BeW3N6 [R3m]
functional: r2SCAN
formation enthalpy: -0.54 eV/atom

KCr3As3 [P2_1/m]
functional: r2SCAN+rVV10
average volume per atom: 21.8 Å³ per atom